PET-OMat-S (machine-learned potential) predicts that Mn₂NiCd (P4/mmm, No. 123) has a formation enthalpy of 0.1 eV/atom.

PBE+D3(BJ) predicts that ordered ZrS₀.₂Se₁.₈ (P3m1, No. 156) has a formation enthalpy of -1.4 eV/atom.

GGA-PBE gives La₄Zr₃O₁₂ (R3̄, No. 148) a formation enthalpy of -3.5 eV/atom.

DFT-LDA predicts that CaBi3 (Pm-3m) has a formation enthalpy of -0.4 eV/atom.

PET-OMat-S (machine-learned potential) predicts that InAlN2 (P3m1) has a formation enthalpy of -0.6 eV/atom.

BLYP predicts that YCuSe2 (P21/c) (remark: doubtful: it includes the strain energy of another functional's geometry) has a formation enthalpy of -1.2 eV/atom.

GGA-PBEsol predicts that PbSi₉ (I4̄m2, No. 119) has a formation enthalpy of 0.1 eV/atom.

DFT-LDA gives Al₃BP₂As₂ (Pmm2, No. 25) a formation enthalpy of -0.3 eV/atom.

optB88-vdW gives MgAu₄Sn (F4̄3m, No. 216) (remark: doubtful: it includes the strain energy of another functional's geometry) a formation enthalpy of -0.1 eV/atom.

DFT-LDA predicts that Ir₂NiCuAl₄ (Cmmm, No. 65) has a formation enthalpy of -0.7 eV/atom.

vdW-DF2 gives W₃SnC (Pm3̄m, No. 221) (remark: doubtful: it includes the strain energy of another functional's geometry) a formation enthalpy of 0.7 eV/atom.

GGA-PBEsol predicts that InScAlN₃ (P3m1, No. 156) has a formation enthalpy of -1.0 eV/atom.